Simulation summary

When MgCdZnO₃ [P1] (ordering with P1 symmetry, 69% of pairs unlike) is calculated with SevenNet-l3i5 (machine-learned potential), the ΔH_f is -1.68 eV/atom. When Si₅C [I4̄m2] (+2% strain along [001], no Poisson relaxation) is calculated with GFN1-xTB (tight binding), the average DOS within approximately ±0.2 eV of the Fermi level is 0.071 states/eV per atom, the strain energy is 3.590 meV per atom and the uniaxial stress (tension positive) is 3.199 GPa. We ran LAK on Cd3HgZn2Te6 [Cm] and found that its CBM effective mass is 0.09 m_0. When y-Y₂Si₂O₇ is calculated with GGA-PBE, the ΔH_f is -3.22 eV/atom.